{"formula": "a-In–Ga–Zn–O with cation ratio In:Ga:Zn = 2:3:1", "case": "O atom (bonded to 2 Ga and 1 Zn at 1.81 to 1.96 Å), pristine structure from quench run 7", "xc": "r2SCAN with semicore states", "remark": "such values missed their lab check; a learned potential made the glass", "¹⁷O C_Q [MHz]": 4.22}
{"formula": "amorphous Ga-Zn-O with Ga:Zn = 1:1", "case": "O atom (bonded to 2 Ga and 1 Zn; 2.92 Å from the defect) at an O vacancy (charge 0; the missing O was bonded to 3 Ga; nearest metals Ga at 1.6 Å, Ga at 1.7 Å, Ga at 2.4 Å, Zn at 3.0 Å and Zn at 3.4 Å)", "xc": "LAK on r2SCAN geometries", "remark": "such values missed their lab check; a learned potential made the glass; the sign means little, as η is near 1", "¹⁷O C_Q [MHz]": -4.89}
{"formula": "amorphous InGaZnO4 (cooled at 3 K/ps)", "case": "O atom (bonded to 3 In and 1 Ga; to 2 In and 1 Ga without the defect; 2.48 Å from the defect) at an O vacancy with one H 2.2 Å away (charge -1; as H on metal; the missing O was bonded to 2 Ga and 1 Zn; the metals nearest to the vacant site are Ga at 1.6 Å, Ga at 1.6 Å, Zn at 2.1 Å, Ga at 3.2 Å and Zn at 3.4 Å)", "xc": "HSE06 on r2SCAN geometries", "remark": "such values missed their lab check; a learned potential made the glass; metals trap two of the electrons, and in HSE06 such forms are almost never as stable as charge +1", "¹⁷O C_Q [MHz]": 4.15}
{"formula": "amorphous Ga-Zn-O with Ga:Zn = 5:1", "case": "O atom (bonded to 3 Ga at 1.86 to 1.94 Å), pristine structure from quench run 3", "xc": "r2SCAN with semicore states", "remark": "such values missed their lab check; a learned potential made the glass; the sign means little, as η is near 1", "¹⁷O C_Q [MHz]": -5.13}